Simulation summary

[DFT-HSE06] wurtzite GaN (P63mc), Hg on Ga's site, charge +1, spin 1, about Cs symmetry, nucleus: Ga with 4 N at 1.93 to 1.97 Å, 1.97 Å from the atom with the most spin: quadrupole coupling eQVzz/h of ⁶⁹Ga = 15.6 MHz, field-gradient asymmetry η = 0.32, net spin on the atom (in its Voronoi cell) = -0.003 electrons, net s spin on the atom (in its PAW sphere) = -0.004 electrons, net p spin on the atom (in its PAW sphere) = -0.007 electrons, net d spin on the atom (in its PAW sphere) = 0.008 electrons
[DFT-HSE06] monoclinic Ga2O3, point defect Ag_Ga, charge 0, spin 1, on the Ga site with 6 O at a mean 2.00 Å, about Cs symmetry, nucleus: Ga with 6 O at 1.93 to 2.09 Å, 3.13 Å from the atom with the most spin, mean of 2 alike: quadrupole coupling eQVzz/h of ⁶⁹Ga = 12.4 MHz, field-gradient asymmetry η = 0.20, net spin on the atom (in its Voronoi cell) = -0.003 electrons, net s spin on the atom (in its PAW sphere) = -0.002 electrons, net p spin on the atom (in its PAW sphere) = -0.002 electrons